Simulation summary

Formula	Symmetry	Case	Method	Remark	Formation energy [eV]
In3Ga2AlAs6	P3m1	neutral Ga interstitial, 36-atom cell, from the pure elements	PBE	doubtful: it includes the strain energy of another functional's geometry	2.38
ScInN2 (scandium indium nitride)	R-3m	neutral V_N center, 28-atom cell, from the pure elements	LDA	doubtful: it includes the strain energy of another functional's geometry	3.20
rhombohedral Sb2Se3	R-3m	neutral V_Sb center, 35-atom cell, Se-rich	PET-OMAD-S+D3(BJ) (machine-learned potential)	-	0.72
cubic AlN	F-43m	neutral V_Al center, 32-atom cell, N-rich	PBEsol	-	6.48
Na2Be3S4 (sodium beryllium sulfide)	P-6m2	neutral V_S center (3-fold site), 27-atom cell, from the pure elements	PBEsol+D3(BJ)	doubtful: it includes the strain energy of another functional's geometry	5.83
BiSbSeTe2	R3m	neutral Bi vacancy, under +2.4% of biaxial strain in the (0001) plane, 35-atom cell, from the pure elements	MACE-MPA-0+D3(BJ) (machine-learned potential)	-	1.69
intermetallic Al2Cu	P-3m1	neutral N_i center, 27-atom cell, Cu-rich	LDA	doubtful: it includes the strain energy of another functional's geometry	-0.42
GeSi9	R3m	neutral Ar_i center, 40-atom cell, Ge-rich	PET-OMat-S (machine-learned potential)	doubtful: the cell, or its vacuum, may be too small for this result	5.63
SnSi3Ge4	P-43m	neutral Sn vacancy, 32-atom cell, from the pure elements	optB88-vdW	doubtful: it includes the strain energy of another functional's geometry	1.79
Na5NiSO2	P4/mmm	neutral N_i center, 36-atom cell, from the pure elements	PBEsol	-	1.87
TiSiC2	R3m	neutral C interstitial, 28-atom cell, from the pure elements	PET-MAD-S 1.6 (machine-learned potential)	-	2.81
GaAlN2 (gallium aluminum nitride)	Cm	neutral V_Ga center (site 2 of 3), 36-atom cell, from the pure elements	MACE-MPA-0 (machine-learned potential)	-	6.52